First-principles data

NaIn2BiI6 [R3], neutral I vacancy (site 1 of 2), 30-atom cell
functional: LDA
M_tot per cell: 1 μB
largest atomic spin magnetic moment: 0.665 μB